When tetragonal ordered AlP<sub>0.5</sub>As<sub>0.5</sub> (P-4m2, tetragonal) (applied [100]–[001] shear of +3.6%) is calculated with PBE (remark: without LO-TO splitting), the top zone-centre optical mode is 407 cm-1.
When orthorhombic Ga<sub>2</sub>InSb<sub>3</sub> (Imm2, orthorhombic) is calculated with PET-MAD-S 1.6 (machine-learned potential), the average volume per atom is 30.8 Å³/atom.
We ran PBEsol on tetragonal Al<sub>2</sub>CoRu (I4/mmm, tetragonal) (ε_[100] = +1%, uniaxial) and found that its E<sub>strained</sub> − E<sub>unstrained</sub> is 1.118 meV atom⁻¹ and its uniaxial stress σ (positive in tension) is 3.063 GPa.
When hexagonal dimanganese phosphide (P-62m, hexagonal) is calculated with PBE, the net spin moment is 1.15 μB per atom.